First-principles data

Q: What does optB88-vdW//rev-vdW-DF2 give for the reaction Al(Me-amd)(CH3)2* → Al(Me-amd)(CH3)* + CH3* on Al/Cu-terminated θ-CuAl2(101) (Me-amd: N,N'-dimethylacetamidinate) (remark: the same calculation in rev-vdW-DF2 missed its lab check)?
A: The Ea from the adsorbed reactant is 0.30 eV and the Ea,app (from the gas-phase reactant) is -1.17 eV.

Task: estimate the DFT (LDA) result for P21/c ZrO2 with Se substituting for 3.12% of the anions (no external stress, supercell composition Zr32O62Se2) (remark: not checked against measurements).
Answer: relative energy with respect to the ferroelectric Pca2_1 phase -50.2 meV per formula unit

Task: estimate the r2SCAN+rVV10 result for the band of the twist of CH2 bonded to C and N (3 modes per cell) at the reacting site after the step Si-H* + Hf(NEtMe)4 → Si-Hf(NEtMe)3* + HNEtMe on Si(100)-(2×1), with one H on each dimer atom (1.2 nm² cell) (remark: not checked against measurements; the product may have lower forms).
Answer: IR intensity per cell from the dynamic dipole normal to the surface 2.6 km/mol

Q: What does RPBE give for Ni substituted on the Co sublattice at the Si-terminated CoSi2(111) ‖ β-Si3N4(0001) coincidence interface (area per solute 0.49 nm², supercell with 4:1 surface cells, rotation angle 0°, in-plane strains in Si3N4 of -1.2% and -1.2%) (remark: not checked against measurements; an idealized interface, with no sites tried inside the Si3N4; depends on the coverage, as the cell is narrow)?
A: The segregation energy at the most stable site, relative to a substitutional site in bulk CoSi2 (negative = favorable segregation) is -0.14 eV.

Q: What does DFT-HSE06 give for an Au_{Si} center in 4H-SiC (P63mc) (4H polytype, charge -2, spin 1/2, on the hexagonal site of Si, about Cs symmetry, nucleus: C with 3 Si at 1.81 to 1.84 Å and 1 Au at 2.14 Å, 2.14 Å from the atom with the most spin, mean of 2 alike)?
A: The A_iso(¹³C) is 29.8 MHz, the anisotropic ¹³C HFC A_aniso (A∥ = A_iso + 2A_aniso) is 22.7 MHz, the local spin population from Voronoi analysis is 0.232 electrons, the spin-up minus spin-down s occupation in the atom's PAW sphere is 0.008 electrons and the PAW-sphere p spin population of the atom is 0.127 electrons.

Task: estimate the LAK on r2SCAN geometries result for a Ga atom (bonded to 4 O; 3.97 Å from the defect) at an O vacancy (charge 0; the missing O was bonded to 4 Zn; nearest metals Zn at 1.5 Å, Zn at 1.8 Å, Zn at 1.9 Å, Zn at 2.5 Å and Zn at 3.3 Å) in amorphous Ga-Zn-O with Ga:Zn = 1:5 (remark: such values missed their lab check; a learned potential made the glass).
Answer: C_Q(⁷¹Ga) -9.7 MHz

Q: What does RPBE//rev-vdW-DF2 give for AlH2Cl adsorbed on the Al-terminated NiAl(100) surface (remark: the same calculation in rev-vdW-DF2 missed its lab check on binding energies)?
A: The ΔG_ads (harmonic approximation, 200 °C, 10 Pa) is -0.93 eV, the ΔG_ads (harmonic approximation, 300 °C, 10 Pa) is -0.67 eV and the ΔG_ads (harmonic approximation, 400 °C, 10 Pa) is -0.42 eV.

Task: estimate the harmonic transition-state theory on r2SCAN+rVV10//rev-vdW-DF2 result for H2O* dissociation to OH* + H* on CH2CHCH2/Ir(211) with 1.8 CH2CHCH2 species/nm² (simulation cell of 1.09 nm² in the surface plane) (remark: the same calculation in rev-vdW-DF2 missed its lab check on clean surfaces' barriers; any barrier to entering the layer is left out).
Answer: log10 of the reactive sticking probability at 300 °C, assuming no blocking by the layer -0.7